First-principles data

According to HSE06@PBE, the (100) face of MgSiO3 (magnesium metasilicate) in C2/m, #12 (t_film = 6.3 Å) has an electron affinity of 2.51 eV.

According to HSE06@PBE, a two-dimensional crystal of ordered In0.25Ga0.75Se in Cm, #8 (1L) (remark: doubtful) has an electron affinity of 3.73 eV.

At the HSE06+D3(BJ) level, InGaAl2P4(11-20) in R3m, #160 (t_film = 9.8 Å) shows an electron affinity of 4.28 eV.

At the hybrid DFT (HSE06) level, the (11-20) surface of Al2AsSb in P3m1 (10.4 Å film) shows an electron affinity of 3.71 eV.

According to DFT-LDA, Tl3Cl2I(11-20) in P-6m2, #187 (t_film = 6.9 Å) has an electron affinity of 3.38 eV.

At the DFT (r2SCAN) level, ordered In0.75Ga0.25N(010) in Cm, #8 (t_film = 8.7 Å) shows an electron affinity of 4.82 eV.

At the WC level, neutral Te_Se in a sheet of Sb2SeTe2 (35 atoms/cell) (remark: doubtful) shows an electron affinity of 4.59 eV.

According to DFT-LDA, Ga2Ge2O7(001) in C2/c, #15 (t_film = 4.6 Å) has an electron affinity of 4.51 eV.